{"compound": "SiO2 on the polar faces of 4H-SiC", "system": "C dangling bond (backed by three Si, a C adatom over a second-layer C) with added F (charge 0; 1.1 Å into the amorphous SiO2 from the interface at the Si face (0001) of 4H-SiC; nearest its centre are C at 0.7 Å, F at 0.7 Å and Si at 2.5 Å) in a stack", "method": "PBEsol on HSE06 geometries", "remark": "atoms' shifts narrowly missed their lab check; one small model of the interface", "initial-state O 1s binding energy shift due to the defect, for a single atom 3.4 Å from the defect centre [eV]": -0.06, "initial-state Si 2p binding energy shift due to the defect, for a single atom 3.6 Å from the defect centre [eV]": -0.11, "initial-state O 1s binding energy shift due to the defect, for a single atom 3.6 Å from the defect centre [eV]": -0.10, "initial-state O 1s binding energy shift due to the defect, for a single atom 3.8 Å from the defect centre [eV]": -0.06, "average initial-state C 1s BE shift due to the defect for 2 atoms 3.8 Å from its center [eV]": 0.01, "average initial-state C 1s BE shift due to the defect for 2 atoms 3.9 Å from its center [eV]": 0.02}
{"compound": "SiO2 on (001) silicon (model 2)", "system": "Si dangling bond (backed by three Si, a centre of the Pb family) (charge -1; 1.2 Å into the Si from the interface; nearest its centre are Si at 0.0 Å, Si at 2.3 Å and Si at 2.3 Å) in a stack", "method": "PBEsol on HSE06 geometries", "remark": "atoms' shifts narrowly missed their lab check; one small model of the interface", "average initial-state O 1s BE shift due to the defect for 2 atoms 3.3 Å from its center [eV]": -0.55, "initial-state O 1s binding energy shift due to the defect, for a single atom 3.5 Å from the defect centre [eV]": -0.35, "initial-state Si 2p binding energy shift due to the defect, for a single atom 3.6 Å from the defect centre [eV]": -0.28, "initial-state Si 2p binding energy shift due to the defect, for a single atom 3.7 Å from the defect centre [eV]": -0.40, "initial-state Si 2p binding energy shift due to the defect, for a single atom 3.8 Å from the defect centre [eV]": -0.31, "initial-state Si 2p binding energy shift due to the defect, for a single atom 3.9 Å from the defect centre [eV]": -0.32}
{"compound": "m-HfO2(001) on a-SiO2", "system": "interstitial H (charge +1; 4.8 Å into the monoclinic HfO2 from the interface; nearest its centre are H at 0.0 Å, O at 1.0 Å and O at 2.2 Å) in a stack", "method": "PBEsol on HSE06 geometries", "remark": "atoms' shifts narrowly missed their lab check; one small model of the interface", "initial-state O 1s binding energy shift due to the defect, for a single atom 2.6 Å from the defect centre [eV]": 0.19, "initial-state Hf 4f binding energy shift due to the defect, for a single atom 2.7 Å from the defect centre [eV]": 0.36, "initial-state O 1s binding energy shift due to the defect, for a single atom 2.7 Å from the defect centre [eV]": 0.25, "average initial-state O 1s BE shift due to the defect for 2 atoms 3.0 Å from its center [eV]": 0.23, "initial-state O 1s binding energy shift due to the defect, for a single atom 3.1 Å from the defect centre [eV]": 0.21, "average initial-state O 1s BE shift due to the defect for 2 atoms 3.3 Å from its center [eV]": 0.21}
{"compound": "Al2O3 on SiO2 (both amorphous)", "system": "O vacancy (charge +2; 0.5 Å into the amorphous SiO2 from the interface; nearest its centre are Al at 2.1 Å, O at 2.5 Å and Si at 2.6 Å) in a stack", "method": "PBEsol on HSE06 geometries", "remark": "atoms' shifts narrowly missed their lab check; one small model of the interface", "initial-state contribution to the defect-induced O 1s binding-energy shift ΔEB of an individual atom 2.8 Å from the defect center (algebraically lower of 2 distinct shifts at that distance) [eV]": 1.19, "defect-induced initial-state O 1s binding-energy shift for one atom 2.8 Å from the defect center (higher-valued of 2 site types at that distance) [eV]": 1.27, "initial-state Al 2p binding energy shift due to the defect, for a single atom 3.1 Å from the defect centre [eV]": 1.33, "initial-state Al 2p binding energy shift due to the defect, for a single atom 3.3 Å from the defect centre [eV]": 1.10, "initial-state contribution to the defect-induced O 1s binding-energy shift ΔEB of an individual atom 3.3 Å from the defect center (algebraically lower of 2 distinct shifts at that distance) [eV]": 1.27, "defect-induced initial-state O 1s binding-energy shift for one atom 3.3 Å from the defect center (higher-valued of 2 site types at that distance) [eV]": 1.41}